According to DFT (PBE), CrNbO₄ [Cmmm] (lattice fixed to that of TiNbO₄) has a mean distance to the nearest neighbour of 1.999 Å and a mean distance from the Cr site to its 6 nearest neighbours of 2.016 Å.
At the DFT (PBEsol) level, MnFePtCo₅ [Pmmm] (-3.6% strain along the [001] axis, no transverse cell relaxation) shows a mean distance to the nearest neighbour of 2.414 Å, a shortest distance from Co to its first shell of neighbours of 2.387 Å and a longest distance from Co to its first shell of neighbours of 2.653 Å.
At the r2SCAN meta-GGA level, Al4Br7 [R-3m] (on the lattice of In4Br7) shows a mean distance to the nearest neighbour of 2.562 Å and a mean distance from the Al site to its first shell of neighbours of 2.873 Å.
According to DFT (PBE), PbHgZn₂Te₄ [Cm] (lattice fixed to that of CdHgZn₂Te₄) has a mean distance to the nearest neighbour of 2.702 Å and a mean distance from the Pb site to its 4 nearest neighbours of 3.026 Å.